Simulation summary

We ran r2SCAN on C on Si's site next to a vacancy of Si in beta-Si3N4 (P63/m) (charge -4, C1 symmetry, local vibrational mode: the highest of 2 found about its light atoms, mainly a stretch of N-C) (remark: the structure may be metastable in r2SCAN; further local modes may be missing) and found that its squared amplitude of the normalised mass-weighted eigenvector on one N atom at a distance of 1.25 Å from the defect C is 0.51, its fractional contribution of the defect's carbon atom to the kinetic energy of the mode is 0.47 and its vibration angle of the defect's C atom with respect to the c-axis is 76 degrees.